cubic Y2O3 (Ia-3), Si on Y's site next to interstitial O, charge -1, C1 symmetry, local vibrational mode: the highest of 5 found about its light atoms, mainly a stretch of Si-O
functional: HSE06 at r2SCAN's lattice
remark: its lab check passed, but had no case like this
harmonic wavenumber: 942 cm-1

hexagonal La$_2$O$_3$ (P$\bar{3}$m1, No. 164), H-Si pair (H$_\text{i}$–Si$_\text{La}$), charge 0, Cs symmetry, local vibrational mode: the 7th highest of 7, shared by the defect's H and Si
functional: r2SCAN meta-GGA
remark: its lab check passed, but had no case like this
harmonic wavenumber: 764 cm-1
harmonic wavenumber (³⁰Si in place of ²⁸Si at the defect's Si): 756 cm-1

MgO (Fm$\bar{3}$m, No. 225), N-B pair (NO–BMg), charge 0, Cs symmetry, local vibrational mode: the 2nd highest of 4
functional: HSE06 at r2SCAN's lattice
remark: its lab check passed, but had no case like this
harmonic wavenumber: 983 cm-1

2H-Se$_2$W (P6$_3$/mmc, No. 194), P-O pair (PSe–OSe), 2H polytype, at the measured lattice, charge 0, C1 symmetry, local vibrational mode: the 2nd highest of 7
functional: r2SCAN meta-GGA
harmonic wavenumber: 493 cm-1
harmonic wavenumber (¹⁸O in place of ¹⁶O at the defect's O): 466 cm-1

bare Mo(110), band of the skeletal bend at B bonded to two F and Mo (the lower in wavenumber of 2 such; one mode per cell) at the reacting site before the step F* + BF2* → BF3 (earlier: BF3 dissociates at its bond to F), 1.1 nm² cell
functional: GGA-PBEsol
remark: such values missed their lab check in r2SCAN+rVV10
harmonic wavenumber: 386 cm-1

otherwise H-covered Si(111), band of the antisymmetric deformation of GeH3 bonded to Si (4 modes per cell) at the reacting site after the step Ge2H6(g) → GeH3* + GeH3* (at two neighbouring top atoms (bare Si and bare Si)), 1.2 nm² cell
functional: GGA-PBEsol
remark: the product may have lower forms
harmonic wavenumber (intensity-weighted mean): 838 cm-1

tungstenite (S$_2$W) (P6$_3$/mmc, No. 194), N-for-S substitution (NS), 2H polytype, at the measured lattice, charge 0, C3v symmetry, local vibrational mode: the highest of 3
functional: RPBE
harmonic wavenumber: 594 cm-1

β-Si$_3$N$_4$(0001) (NH$_2$: 6.0 nm⁻², NH: 6.0 nm⁻²), band of the N-C stretch of CH2 bonded to C and N (mixed with the C-C stretch of CH3 bonded to C; rock of CH3 bonded to C; the lower in wavenumber of 2 such; one mode per cell) at the reacting site after the step N-H* + Hf(NEtMe)4 → N-Hf(NEtMe)3* + HNEtMe, 1.5 nm² surface cell
functional: r2SCAN+rVV10
remark: such values missed their lab check in r2SCAN+rVV10; the product may have lower forms
harmonic wavenumber: 889 cm-1
harmonic wavenumber with D in place of H: 727 cm-1

(0001)-oriented α-Al$_2$O$_3$ with a hydroxylated surface (15.3 bridging OH sites/nm²), band of the Mo-O stretch of O bonded to Al and Mo (one mode per cell) at the reacting site after the step O-MoF5* + H2O → O-MoF4(OH)* + HF (earlier: MoF6 binds at O-H and loses F as HF), 1.4 nm² surface cell
functional: r2SCAN+rVV10
remark: such values missed their lab check in r2SCAN+rVV10; the product may have lower forms
harmonic wavenumber: 891 cm-1
harmonic wavenumber with D in place of H: 881 cm-1

amorphous InGaZnO4 with 6.9 OH per nm², band of the Ga-O stretch of O bonded to Ga and W (mixed with the W-O stretch of O bonded to Ga and W; one mode per cell) at the reacting site after the step O-WF5* + H2O → O-WF4(OH)* + HF (earlier: WF6 binds at O-H and loses F as HF), 1.2 nm² cell
functional: r2SCAN+rVV10
remark: such values missed their lab check in r2SCAN+rVV10; one small patch, and a learned potential made the glass; the product may have lower forms; less sure, as it couples to atoms that were held
harmonic wavenumber: 462 cm-1
harmonic wavenumber with D in place of H: 449 cm-1

HfO$_2$($\bar{1}$11) (monoclinic, hydroxylated, terminal OH 2.3/nm², bridging OH 2.3/nm²), band of the Mo-O stretch of O bonded to Hf and Mo (one mode per cell) at the reacting site after the step O-MoF5* + H2O → O-MoF4(OH)* + HF (earlier: MoF6 binds at O-H and loses F as HF), 1.3 nm² surface cell
functional: GGA-PBEsol
remark: such values missed their lab check in r2SCAN+rVV10; other bonds also changed, which the equation doesn't show; the product may have lower forms
harmonic wavenumber: 891 cm-1

α-cristobalite SiO2(101) with 4.9 single silanols per nm², band of the symmetric Hf-O stretch of O bonded to C and Hf (one mode per cell) at the reacting site after the step O-Hf(OMe)3* → O-HfH(OMe)2* + H2C=O (earlier: Hf(OMe)4 monomer binds at O-H and loses OMe as MeOH), 1.6 nm² cell
functional: rev-vdW-DF2
remark: such values missed their lab check in r2SCAN+rVV10; the product may have lower forms; less sure, as it couples to atoms that were held
harmonic wavenumber: 480 cm-1